DFT results

PBE gives the neutral Ti vacancy (site 3 of 3) in Ti₅CP₄ (C2/m) (30-atom simulation cell) a density of states N(E) averaged over approximately E_F ± 0.4 eV of 0.457 states/eV per atom.

rev-vdW-DF2 predicts that Sn2SbGaTe5 (P3m1) has a density of states N(E) averaged over approximately E_F ± 0.4 eV of 0.420 states/eV per atom.